We ran PBEsol+DMFT on an Ag atom occupying a Mg lattice site (Ag_{Mg}) in magnesium indium manganese sulfide (Mg2In3MnS8) (R-3m, no. 166) (substitution level 1/4) and found that its largest screened d-shell local moment in the paramagnetic phase is 3.956 μB and its maximum instantaneous local moment of a d shell is 4.079 μB. We ran PBEsol+DMFT on niobium aluminum carbide (Nb4AlC3) (P6_3/mmc, no. 194) and found that its largest screened d-shell local moment in the paramagnetic phase is 0.080 μB and its maximum instantaneous local moment of a d shell is 1.694 μB.